According to HISS + one-dimensional multiphonon theory with HSE06 coupling, interstitial H next to interstitial N in monoclinic HfO2 [P21/c] (net spin 0 μB at charge 0 and 1 μB at charge -1) (remark: a lower electronic state was found; one charge is never the lowest (negative U); from an extrapolated curve; other routes probably dominate; such values missed their lab check badly, and real capture can be far faster) has a direct non-radiative multiphonon capture cross-section for electrons at 300 K, defect initially in charge state 0 of 1e-22 cm².